Calculations on Zr<sub>2</sub>CoAuIn (Cmmm, no. 65) with PBEsol yield a formation energy of -0.56 eV/atom. With PET-OMat-S (machine-learned potential), we obtain for Co<sub>3</sub>Cu (P4/mmm, no. 123) a formation energy of 0.09 eV/atom.